Calculated properties

[r2SCAN+rVV10] Li2Ca2P6O18·8H2O (P-1): K0 = 42 GPa
[r2SCAN+rVV10] KZrS2 (R-3m): K0 = 64 GPa
[DFT (r2SCAN)] Y2Se3 (Fddd): K0 = 44 GPa
[DFT (r2SCAN)] Sc7Ge2Te2 (Imm2), without spin polarization: K0 = 78 GPa
[r2SCAN+U] Na2MnO3 (C2/m): K0 = 114 GPa
[DFT (r2SCAN)] Li2Mg3Si2 (R3m): K0 = 52 GPa
[DFT (r2SCAN)] FeB-type MnB: K0 = 271 GPa
[DFT (r2SCAN)] Ga2TiO5 (Cmcm): K0 = 188 GPa
[DFT (r2SCAN)] BaCa2Br6 (P-31m): K0 = 22 GPa
[DFT (r2SCAN)] LaSiAs3 (Pna21): K0 = 57 GPa
[DFT (r2SCAN)] ordered InAs0.25P0.75 (Amm2): K0 = 65 GPa
[DFT (r2SCAN)] Co2Sn13 (P-1): K0 = 54 GPa
[DFT (r2SCAN)] Hf7SiO16 (P1): K0 = 172 GPa
[r2SCAN+rVV10] Zr5Sn3B (P63/mcm): K0 = 120 GPa
[DFT (r2SCAN)] Cu2InBS4 (I-4): K0 = 92 GPa
[DFT (r2SCAN)] Ba3Mn2O8 (R-3m): K0 = 79 GPa
[DFT (r2SCAN)] Pd3Au7 (C2/m): K0 = 163 GPa
[DFT (r2SCAN)] Fe2Ni5Al (P4/mmm): K0 = 196 GPa
[DFT (r2SCAN)] AgMg2GaS4 (I-42m): K0 = 63 GPa
[DFT (r2SCAN)] KYBeF6 (P21/m): K0 = 53 GPa
[DFT (r2SCAN)] ScGaO3 (P63cm): K0 = 198 GPa
[DFT (r2SCAN)] antiperovskite Fe3SnC: K0 = 147 GPa
[DFT (r2SCAN)] LaCoNiAs2 (P4/nmm): K0 = 130 GPa
[DFT (r2SCAN)] La3Mn2S6Cl (P21): K0 = 44 GPa